First-principles data

formula  space group  functional  Sr 4d contribution to N(E<sub>F</sub>) in states per eV per Sr atom  Rh 4d contribution to N(E<sub>F</sub>) in states per eV per Rh atom  Bi 6s contribution to N(E<sub>F</sub>) in states per eV per Bi atom  Bi 6p contribution to N(E<sub>F</sub>) in states per eV per Bi atom
orthorhombic Bi<sub>2</sub>RhSr  Immm  r2SCAN+rVV10  0.25  0.63  0.047  0.41